AlCuZr (Imma) by r2SCAN -> ratio of the DOS at E<sub>F</sub> to the average DOS on the fuller side 0.74, average electronic DOS on the fuller side of E<sub>F</sub> 0.70 per eV per atom
InAu<sub>3</sub> (R-3m) by r2SCAN -> bulk modulus 128 GPa
ScMoOs2B2 (P-62m) by r2SCAN -> heat of formation -0.58 eV per atom
ScKS<sub>2</sub> (R-3m) by r2SCAN -> density 2.68 g/cm3, ΔE vs. competing phases -87 meV/atom, cohesive energy E<sub>c</sub> 4.72 eV per atom